## LaIrSbO6 [P312], (11-20) surface, 10.6 Å film
DFT (r2SCAN) results
total magnetic moment per atom: 0.11 μ_B/atom